First-principles data

| Compound | Space group | System | Method | E$_{sol}$(S_N) [eV] | ΔH$_{sol}$(S on N site) at saturation [eV] | Misfit volume of substitutional sulfur on the nitrogen sublattice [Å³] |
|---|---|---|---|---|---|---|
| ScHf$_{5}$N$_{6}$ | C2/m, No. 12 | dilute limit of S doping | r2SCAN | -0.56 | 2.55 | 10.9 |
| ZnTi$_{3}$N$_{2}$ | P6$_{3}$/mmc, No. 194 | dilute limit of S doping | r2SCAN | -0.56 | 2.22 | 9.2 |
| Nb$_{3}$N | Pnma, No. 62 | dilute limit of S doping | r2SCAN | -0.90 | 1.58 | 10.2 |